First-principles data

formula	symmetry	system	theory	remark	result
2H-MoSe2	P6_3/mmc	substitutional Cr on the Mo site (CrMo)	G₀W₀@r2SCAN + r2SCAN+rVV10 relaxation energies	a lower state may be missing; less sure for a partly filled d or f shell; not converged with the cell's size; not checked against measurements	transition level above valence band (0/-1) 1.17 eV
Y_N defect in a freestanding h-BN monolayer	-	-	rev-vdW-DF2	such values missed their lab check	transition level above valence band (+2/+1) -1.14 eV; transition level relative to the vacuum level (+2/+1) -7.11 eV
4H-SiC	-	substitutional Ru on the C site (RuC), on the 2a site with 4 Si neighbours at a mean 1.89 Å	G₀W₀@r2SCAN + r2SCAN relaxation energies	less sure for a partly filled d or f shell; a charge may not be stable; the host's gap may be too narrow; not converged with the cell's size; not checked against measurements	transition level above valence band (-1/-2) 3.11 eV
ZnInGaO4	R3m	substitutional P on the O site (PO), on the 3a site with 3 Ga neighbours at a mean 1.91 Å	HSE06	a lower state may be missing; an unsure finite-size correction; the host's gap may be too narrow; not checked against measurements	transition level above valence band (+5/+3) 1.90 eV; transition level below conduction band (+5/+3) 1.14 eV
monoclinic HfO2	-	substitutional Fe on the Hf site (FeHf), net spin 5 μB at charge +1 and 4 μB at charge 0	r²SCAN	the spin is unsure; one charge would lose its carrier to a band; this method missed its lab check	transition level above valence band (+1/0) -0.03 eV; transition level below conduction band (+1/0) 4.61 eV
zinc-blende GaAs	F-43m	vacancy-Cu pair (VAs–CuGa), in its lowest form at each charge	r²SCAN	-	transition level above valence band (+1/-1) 0.26 eV; pressure coefficient of the transition level's height above the valence band (+1/-1) -89 meV/GPa; pressure coefficient of the transition level's depth below the conduction band (+1/-1) 199 meV/GPa
InAl7N8	Cm	substitutional As on the In site (AsIn), an ordered alloy	r2SCAN with HSE06 band edges	the host's gap may be too narrow	transition level above valence band (+2/0) 3.25 eV; transition level below conduction band (+2/0) 1.28 eV
N-for-Te substitution in a freestanding 2H-phase MoTe2 monolayer	-	-	HSE06	such values missed their lab check	transition level above valence band (+1/0) -0.04 eV; transition level below conduction band (+1/0) 1.61 eV; transition level relative to the vacuum level (+1/0) -5.25 eV; transition level above valence band (0/-1) 0.75 eV; transition level below conduction band (0/-1) 0.82 eV; transition level relative to the vacuum level (0/-1) -4.47 eV
cubic diamond (C)	-	Rh at a substitutional site (RhC), in its lowest form at each charge	HSE06	the spin is unsure	transition level above valence band (0/-1) 4.22 eV; pressure coefficient of the transition level's height above the valence band (0/-1) 4 meV/GPa; pressure coefficient of the transition level's depth below the conduction band (0/-1) 1 meV/GPa
tetragonal perovskite BaTiO3	-	substitutional N on the O site (NO), on the 2c site with 2 Ti neighbours at a mean 1.99 Å	G₀W₀@r2SCAN + r2SCAN relaxation energies	the perfect host is probably unstable at 0 K; a charge may not be stable; the host's gap is unsure; not converged with the cell's size; not checked against measurements	transition level above valence band (+4/+3) 0.86 eV
Si-I	-	Y at a substitutional site (YSi), net spin 0 μB at charge +1 and 1 μB at charge 0	DD-r2SCAN	-	transition level above valence band (+1/0) 0.25 eV; transition level below conduction band (+1/0) 0.90 eV
wurtzite GaN	-	H-P pair (H_i–P_N), in its lowest form at each charge	r²SCAN	not checked against measurements	transition level above valence band (+1/-1) 2.07 eV; pressure coefficient of the transition level's height above the valence band (+1/-1) -8 meV/GPa; pressure coefficient of the transition level's depth below the conduction band (+1/-1) 43 meV/GPa